Computed values

## CaSnO3/BaTiO3, (001) orientation, at the in-plane lattice constant of SrTiO3
a dielectric-dependent hybrid + spin-orbit coupling results
VBO (CaSnO3 relative to BaTiO3): -1.11 eV
calculated band gap Eg of CaSnO3: 5.19 eV
calculated band gap Eg of BaTiO3: 3.20 eV

## R32 Ni3S2(10-11) deposited on I-42d ZnGeP2(101)
r2SCAN+rVV10 with HSE06 band edges results
remark: this method failed a lab check: a barrier's change between two metals on one substrate
φBn: 1.25 eV
φBp: 0.621 eV

## I4_1/amd NbBO4(100) with a P6_3/mmc Os(10-10) overlayer, lattice match 2
r2SCAN+rVV10 results
remark: this method failed a lab check: work of separation
work of separation: 1.69 J/m²

## Fd-3m MgAl2O4(100) with a Pa-3 SrN2O6(100) overlayer
r2SCAN+rVV10 results
shortest nearest-neighbour distance across the interface: 1.90 Å

## P6_3/m Nb3S4(10-10) with an Im-3m Li(110) overlayer, lattice match 2
r2SCAN+rVV10 results
work of separation: 1.97 J/m²
shortest nearest-neighbour distance across the interface: 2.38 Å
contact potential difference Φ(Li) − Φ(Nb3S4): -1.71 eV

## Fm-3m Au(111) on Pnma MgB4(100)
r2SCAN+rVV10 with HSE06 band edges results
remark: this method failed a lab check: a barrier's change between two metals on one substrate
φBn: 1.28 eV
φBp: -0.605 eV

## P-4m2 Si3Ge(210) [diamond structure (310)] with a P-3m1 MgBr2(0001) overlayer
r2SCAN+rVV10 results
work of separation: 0.131 J/m²
shortest nearest-neighbour distance across the interface: 3.29 Å
interface dipole potential step ΔV: -0.250 eV

## Fd-3m Si(110) with a Fm-3m LiF(100) overlayer, lattice match 4
r2SCAN+rVV10 results
work of separation: 0.225 J/m²
shortest nearest-neighbour distance across the interface: 1.72 Å
interface dipole potential step ΔV: -1.87 eV

## MoSe2/WSeTe van der Waals heterostructure
r2SCAN+rVV10 results
interlayer binding energy per unit area: 17.8 meV Å⁻²
interlayer separation: 3.73 Å
potential step due to the interface dipole: 0.124 eV

## Fm-3m MgS(100) with a P-42_1m BaSe3(001) overlayer
r2SCAN+rVV10 results
work of separation: 0.258 J/m²
shortest nearest-neighbour distance across the interface: 2.91 Å
interface dipole potential step ΔV: -0.298 eV

## Fm-3m TiN(100) deposited on Pmn2_1 Te2SO7(010)
r2SCAN+rVV10 with HSE06 band edges results
remark: this method failed a lab check: a barrier's change between two metals on one substrate
φBn: 2.40 eV
φBp: 2.43 eV

## R-3c Ga2O3(0001) with a Fm-3m PbSe(111) overlayer
r2SCAN+rVV10 results
work of separation: 0.822 J/m²
shortest nearest-neighbour distance across the interface: 2.41 Å
interface dipole potential step ΔV: -0.328 eV

## Fm-3m TiN(100) deposited on I4/mmm La2O2Te(103)
r2SCAN+rVV10 with HSE06 band edges results
remark: this method failed a lab check: a barrier's change between two metals on one substrate
φBn: 1.05 eV
φBp: 1.56 eV

## I-43m Li3NbO4(110) with an I4/m Nb5Se4(110) overlayer
r2SCAN+rVV10 results
shortest nearest-neighbour distance across the interface: 2.22 Å
interface dipole potential step ΔV: 0.599 eV

## Cs3Rb(SeO3)2 (P-3m1), partner: Ag(111), face: (1 1 0)
r2SCAN+rVV10 results
work of adhesion to Ag(111) (r2SCAN+rVV10): 0.54 J/m²
wetting ratio Wad/2γ with Ag(111) (r²SCAN+rVV10): 0.23
interface energy with Ag(111) (r2SCAN+rVV10): 1.05 J/m²

## C2/c LiTa3O8(110) with an Im-3m Mo(110) overlayer
r2SCAN+rVV10 results
remark: this method failed a lab check: work of separation
work of separation: 1.85 J/m²

## I4/mmm Ba2ZnN2(101) with a F-43m GaAs(110) overlayer, lattice match 3
r2SCAN+rVV10 results
work of separation: 0.450 J/m²
shortest nearest-neighbour distance across the interface: 3.48 Å
interface dipole potential step ΔV: 2.54 eV

## I-42d CuGaS2(110) on F-43m CdTe(110)
r2SCAN+rVV10 results
work of separation: 0.298 J/m²
shortest nearest-neighbour distance across the interface: 2.59 Å
interface dipole potential step ΔV: 0.357 eV

## amorphous Y0.6Ge0.4O1.7/4H-SiC stack
r²SCAN results
remark: a learned potential made the glass
mass density of the insulator: 4.71 g/cm³
ε∞ of the gate dielectric: 3.37

## Pnma CaH2(001)/P2_1/c TaON(11-1) stack
r2SCAN+rVV10 with HSE06 band edges results
VBO (CaH2 relative to TaON): 0.635 eV
CBO (CaH2 relative to TaON): 1.69 eV

## P6422 TaSi2(0001) on P63/mmc Ru(0001)
r2SCAN+rVV10 results
work of separation: 5.61 J/m²
shortest nearest-neighbour distance across the interface: 2.49 Å
contact potential difference Φ(TaSi2) − Φ(Ru): -0.995 eV

## SrFI/WSTe van der Waals heterostructure
r2SCAN+rVV10 results
interlayer binding energy per unit area: 12.3 meV Å⁻²
interlayer separation: 3.96 Å
potential step due to the interface dipole: -0.0442 eV

## Fm-3m Mg2Si(111)/Fd-3m Si(111) stack
r2SCAN+rVV10 with HSE06 band edges results
VBO (Mg2Si relative to Si): 0.118 eV
CBO (Mg2Si relative to Si): -0.460 eV
experiment: Mg2Si on Si: Schottky barrier for electrons 0.52 eV (heavily doped n-type, annealed 300 C, contact resistivity versus doping)

## P2_1/m HfS3(001) with a Pm-3m YAg(110) overlayer
r2SCAN+rVV10 results
shortest nearest-neighbour distance across the interface: 2.83 Å
interface dipole potential step ΔV: -1.30 eV

## P6/mmm NdGa2(0001) deposited on P-3m1 Ge2As2Te5(0001)
r2SCAN+rVV10 with HSE06 band edges results
remark: this method failed a lab check: a barrier's change between two metals on one substrate; 4f levels left out
φBn: -0.167 eV
φBp: 0.618 eV

## F-43m GaAs(111)B with a P-3m1 BaMg2Sb2(0001) overlayer
r2SCAN+rVV10 results
work of separation: 1.22 J/m²
shortest nearest-neighbour distance across the interface: 2.59 Å
interface dipole potential step ΔV: -1.58 eV

## Im-3m Fe(110) deposited on P2_13 RuSi(110)
r2SCAN+rVV10 with HSE06 band edges results
remark: this method failed a lab check: a barrier's change between two metals on one substrate
φBn: 0.441 eV
φBp: 0.256 eV

## Fm-3m SrO(100) on Fm-3m GeTe(100)
r2SCAN+rVV10 results
work of separation: 0.666 J/m²
shortest nearest-neighbour distance across the interface: 1.85 Å
interface dipole potential step ΔV: -2.01 eV

## Pnma PrScO3(100) with a Fm-3m Co2FeGa(110) overlayer
r2SCAN+rVV10 results
remark: this method failed a lab check: work of separation
work of separation: 1.50 J/m²

## Fd-3m Ge(111) with an I4_1/a HfGeO4(001) overlayer
r2SCAN+rVV10 results
work of separation: 0.566 J/m²
shortest nearest-neighbour distance across the interface: 2.04 Å
interface dipole potential step ΔV: 0.166 eV

## P-3m1 BaMg2As2(10-11) with a Pm-3m TiRe(100) overlayer, lattice match 2
r2SCAN+rVV10 results
remark: this method failed a lab check: work of separation
work of separation: 1.95 J/m²

## Cmcm BaPd(010) with a Cmmm Nb5B6(010) overlayer
r2SCAN+rVV10 results
work of separation: 2.05 J/m²
shortest nearest-neighbour distance across the interface: 2.51 Å
contact potential difference Φ(Nb5B6) − Φ(BaPd): 2.00 eV